PET-OMAD-S (machine-learned potential) gives a neutral In vacancy (site 1 of 3) in In5AlSb6 [P-4m2] (24-atom cell, from the pure elements) a defect formation energy of 2.21 eV. vdW-DF-cx predicts that the neutral point defect V(N) (next to 1 B) in Al3BN2P2 [P3m1] (32-atom host supercell, chemical potentials taken from the elemental phases) (remark: doubtful: it includes the strain energy of another functional's geometry) has a defect formation energy of 4.92 eV. hybrid DFT (HSE06) predicts that a neutral C interstitial in V5P3 [P63/mcm] (32-atom cell, P-rich) (remark: doubtful: it includes the strain energy of another functional's geometry) has a defect formation energy of -1.22 eV. DFT (r2SCAN) predicts that a neutral Ge-on-Al antisite (site 1 of 3) in Al5Ge [Cmmm] (36-atom cell, Al-rich) has a defect formation energy of -0.06 eV. DFT (PBEsol) gives the neutral point defect V(La) in LaMnNP [P4/nmm] (32-atom host supercell, chemical potentials taken from the elemental phases) a defect formation energy of 4.67 eV. hybrid DFT (HSE06) predicts that the neutral point defect Y(Sc) in Sc2Y3 [R-3m] (35-atom host supercell, Y-rich regime) (remark: doubtful: it includes the strain energy of another functional's geometry) has a defect formation energy of 0.27 eV. PET-OMAD-S (machine-learned potential) gives the neutral point defect V(Si) (site 4 of 5) in ordered Si0.5Sn0.5 [Imm2] (30-atom host supercell, Sn-rich regime) a defect formation energy of 1.35 eV. DFT (r2SCAN) gives the neutral point defect V(Mg) in MgPt2W [P4/mmm] (32-atom host supercell, chemical potentials taken from the elemental phases) a defect formation energy of 1.67 eV. DFT (PBEsol) predicts that the neutral point defect V(Zr) (site 5 of 5) in HfN7NbZr5 [R3m] (42-atom host supercell, chemical potentials taken from the elemental phases) (remark: doubtful) has a defect formation energy of 3.45 eV. hybrid DFT (HSE06) predicts that the neutral point defect V(Sb) in MnSb2Sc3Zr3 [P-62m] (27-atom host supercell, chemical potentials taken from the elemental phases) (remark: doubtful: it includes the strain energy of another functional's geometry) has a defect formation energy of 3.87 eV. PET-OMat-S (machine-learned potential) predicts that the neutral point defect V(C) (site 1 of 2) in C3Hf5Sn2 [P-1] (30-atom host supercell, chemical potentials taken from the elemental phases) has a defect formation energy of 3.24 eV. hybrid DFT (HSE06) gives the neutral point defect V(Sc) (site 2 of 4) in AlN6Sc4Y [Pm] (24-atom host supercell, chemical potentials taken from the elemental phases) (remark: doubtful: it includes the strain energy of another functional's geometry) a defect formation energy of 10.95 eV. hybrid DFT (HSE06) predicts that the neutral point defect V(Au) (next to 6 Ag, 3 Au and 3 Sn) in Ag4Au3Sn2 [C2/m] (36-atom host supercell, chemical potentials taken from the elemental phases) (remark: doubtful: it includes the strain energy of another functional's geometry) has a defect formation energy of 0.46 eV. DFT (r2SCAN) gives the neutral point defect V(Au) (site 3 of 5) in Ag3Au12Cu [P4/mmm] (32-atom host supercell, chemical potentials taken from the elemental phases) a defect formation energy of 0.71 eV. DFT (PBEsol) predicts that the neutral point defect O(i) in Pt7Ta [C2/m] (32-atom host supercell, Ta-rich regime) has a defect formation energy of 1.50 eV. DFT (PBEsol) predicts that a neutral S vacancy (site 2 of 3) in Zn6S5Se [C222] (24-atom cell, from the pure elements) has a defect formation energy of 3.73 eV.